DFT results

Si(100)-(2×1):H with one H bonded to each Si of every dimer, band of the rock of CH3 bonded to C (mixed with the C-C stretch of CH2 bonded to C and Si; C-C stretch of CH3 bonded to C; the 2nd highest in wavenumber of 3 such; one mode per cell) at the reacting site after the step Si-H* + Si(nPr)Cl3 → Si-Si(nPr)Cl2* + HCl, 1.2 nm² supercell; DFT (PBEsol) (remark: the product may have lower forms); harm. freq.: 889 cm^-1
(2×1)-reconstructed Ge(100) surface with each dimer capped by one OH and one H and all OH on the same side of the row, band of the skeletal bend at Ge bonded to three Ge and O (mixed with the Hf-O stretch of OH bonded to Ge and Hf; antisymmetric Hf-Cl stretch of Cl bonded to Hf; one mode per cell) at the reacting site after the step O-H* + HfCl4 → O-HfCl3* + HCl, 1.3 nm² supercell; DFT (PBEsol) (remark: the product may have lower forms); harm. freq.: 365 cm^-1
hydroxylated monoclinic HfO2(-111) slab carrying 2.3 terminal OH groups, 2.3 bridging OH groups and 2.3 H2O molecules per square nanometer, band of the Hf-O stretch of OH bonded to Hf (3 modes per cell), 1.3 nm² supercell; r2SCAN+rVV10 (remark: such values missed their lab check in r2SCAN+rVV10; less sure, as it couples to atoms that were held); harmonic freq. (intensity-weighted avg.): 488 cm^-1; harmonic vibrational frequency upon H-to-D isotopic substitution: 462 cm^-1
α-aluminum oxide (#167), vacancy-H pair (V(O)–H(i)), charge -3, C1 symmetry, local vibrational mode: the 2nd highest of 3; HSE06 at r2SCAN's lattice; harm. freq.: 1505 cm^-1
SiO2(101) (α-cristobalite, 4.9 single silanols/nm²), band of the bend of OH bonded to Hf and Si (mixed with the bend of OH bonded to Si; motion of the slab's own bonds; 2 modes per cell) at the reacting site before the step Hf-O-H* + SiH3(NiPr2) → Hf-O-SiH3* + HNiPr2 (earlier: HfCl4 binds at O-H and loses Cl as HCl, then H2O replaces the grafted group's Cl with OH, releasing HCl (three times)), 1.6 nm² supercell; rev-vdW-DF2 (remark: such values missed their lab check in r2SCAN+rVV10); harmonic freq. (intensity-weighted avg.): 981 cm^-1
β-Si3N4(0001) with 6.0 NH2 and 6.0 NH per nm², band of the symmetric N-H stretch of weakly hydrogen-bonded NH2 bonded to Si (2 modes per cell) at the reacting site after the step N-MoF5* + N2H4 → N-MoF4(NHNH2)* + HF (earlier: MoF6 binds at N-H and loses F as HF; one surface proton had also moved), 1.5 nm² cell; DFT (PBEsol) (remark: such values missed their lab check in r2SCAN+rVV10; the product may have lower forms); harmonic freq. (intensity-weighted avg.): 3394 cm^-1
4H-SiC (P63mc), N on C's site next to N on C's site, 4H polytype, charge 0, Cs symmetry, local vibrational mode: the highest of 2, in a phonon gap; HSE06 at r2SCAN's lattice (remark: its lab check passed, but had no case like this); harm. freq.: 708 cm^-1